| Compound | Symmetry | Theory | r2SCAN volume at 300 K including vibrational effects [Å³/atom] |
|---|---|---|---|
| CoMoSi | Pnma, No. 62 | r2SCAN, at 300 K with vibrations | 12.54 |